First-principles data

Within HSE06-D3(BJ)//r²SCAN+rVV10, the reaction O-SiF3* + H2O → O-SiF2(OH)* + HF (co-reactant's ligand exchange; following O-H* + SiF4 → O-SiF3* + HF; the grafted Si is bonded to one O of the surface) on α-cristobalite SiO2(101) surface with 4.9 single silanol groups/nm² (cell area 1.63 nm²) is found to have a lowest unoccupied level of the slab (after the step, with any gaseous product gone, relative to vacuum) of -1.53 eV.